## americium oxybromide (AmOBr), atomically thin sheet, +2.25% in-plane biaxial strain
DFT (PBEsol) results
magnetic moment: 2.00 Bohr magnetons per atom

## MoAs2 (Cmc21)
AM05 results
density of states N(E) averaged over approximately EF ± 0.2 eV: 0.205 states/eV per atom

## Cu₃AsTe₄ (Pmn2₁, No. 31), -0.75% biaxial strain parallel to (001)
DFT (PBEsol) results
V/N: 25.6 Å³ per atom

## BaPb₂P₂O₈ (R3m, No. 160)
DFT (PBEsol) results
hole conductivity effective mass (directional harmonic mean): 2.178 m₀

## MnPd₇ (Cmmm, No. 65)
DFT (PBEsol) results
cell length a: 5.466 Å
b: 10.94 Å
lattice parameter c: 3.857 Å
crystallographic density Dx: 11.51 g/cc
mean nearest-neighbour distance: 2.705 Å

## Y₄As₃Bi (Cmmm, No. 65)
r2SCAN meta-GGA results
crystallographic density Dx: 6.222 g/cc
mean nearest-neighbour distance: 2.935 Å
cell length a: 8.438 Å
b: 11.90 Å
lattice parameter c: 4.194 Å
average distance from the As site to its 6 nearest neighbors: 2.949 Å

## La3Cu2Sn4 (C2/m), -2% biaxial strain in the (100) plane
DFT (PBEsol) results
density of states N(E) averaged over approximately EF ± 0.2 eV: 0.443 states/eV per atom
E(ε) − E(0): 10.58 meV atom⁻¹
average in-plane stress (σxx + σyy)/2 (tensile > 0): -3.381 GPa

## VNi₂Pb (P2₁/m, No. 11)
BEEF-vdW results
remark: doubtful: it includes the strain energy of another functional's geometry
formation energy per atom: 0.16 eV per atom

## C2H7N3S2 (P-1)
r2SCAN+rVV10 results
remark: doubtful
hole conductivity effective mass (directional harmonic mean): 4.653 m₀

## Nb2W5 (R-3m), -1% biaxial strain in the (11-20) plane
r2SCAN meta-GGA results
lattice parameter c: 19.28 Å
crystallographic density Dx: 16.11 g/cc
mean nearest-neighbour distance: 2.718 Å
minimum distance from Nb to its nearest neighbors: 2.746 Å
d_max from Nb to its first coordination shell: 2.797 Å
strain perpendicular to the (112̄0) plane: 0.936 %

## Hf₃Zr₂CrN₆ (P2/m, No. 10), uniaxial strain ∥ [100]: +2%
PET-OMat-S (machine-learned potential) results
V/N: 11.5 Å³ per atom

## MgZn₃Se₄ (P4̄m2, No. 115)
BLYP results
c13: 47.63 GPa
c33: 76.28 GPa
c44: 34.53 GPa
VRH Poisson's ratio: 0.311
longitudinal wave velocity of the polycrystalline aggregate: 4.479 km s⁻¹
transverse elastic wave velocity in the polycrystal: 2.345 km s⁻¹